Simulation summary

Task: estimate the r²SCAN result for Ga3InP3Sb (Amm2).
Answer: lowest zone-center optical phonon frequency (negative if imaginary) 55.01 cm⁻¹

Q: What does PET-MAD-S 1.6 (machine-learned potential) give for YZrAs (P4/nmm)?
A: The polycrystalline shear modulus in the Voigt-Reuss-Hill approximation is 46.33 GPa, the VRH Young's modulus is 115.7 GPa, the elastic tensor component C11 is 113.4 GPa, the elastic tensor component C12 is 73.08 GPa, the elastic tensor component C13 is 38.91 GPa and the elastic tensor component C33 is 160.4 GPa.

Task: estimate the LDA result for HfCu (P4/nmm) (remark: doubtful: it includes the strain energy of another functional's geometry).
Answer: heat of formation -0.15 eV/atom

Task: estimate the HSEsol result for Hf5BN4 (I4/m) (at 3 GPa).
Answer: D(E) averaged from about 0.2 eV below to about 0.2 eV above EF 0.207 states/eV per atom

Task: estimate the HSE result for NaIO3 (R3m).
Answer: calculated band gap 3.43 eV

Q: What does AM05 give for CaAuAlSi2 (I-4m2)?
A: The lowest zone-center optical phonon frequency (negative if imaginary) is -84.90 cm⁻¹.

Q: What does r²SCAN give for BaLa2ZrO6 (R3)?
A: The lowest zone-center optical phonon frequency (negative if imaginary) is 87.02 cm⁻¹, the one-third of the trace of the high-frequency dielectric tensor is 4.109, the n∞ (orientational average) is 2.027 and the birefringence Δn (ne − no) is -0.067.

Task: estimate the r2SCAN+D3(BJ) result for BiSb3Te6 (Pm).
Answer: volume 33.4 Å^3/atom

Q: What does evGW0@PBEsol give for YSeO3F (P21/m) (-0.75% uniaxial strain along [100])?
A: The calculated Eg (direct) is 6.861 eV.

Q: What does HISS+SOC give for Sb2S3 (P21/c) (-1.6% biaxial strain in the (010) plane)?
A: The calculated Eg (direct) is 2.462 eV.
Measurements on unstrained Sb2S3 (Pnma) find a smallest direct gap of 1.72 eV (single crystal, optical absorption).

Q: What does r2SCANh+SOC give for HP-Bi2O3 (-0.8% biaxial strain in the (10-10) plane)?
A: The calculated Eg (direct) is 2.669 eV, the E(ε) − E(0) is 0.611 meV atom⁻¹ and the average in-plane stress (tensile positive) is -0.781 GPa.
As measured, unstrained Bi2O3 (β, tetragonal, P-421c) has a band gap of 2.58 eV.

Q: What does WC give for BaCdO2 (P3121) (remark: doubtful)?
A: The directionally averaged hole effective mass (harmonic mean) is 4.860 m₀.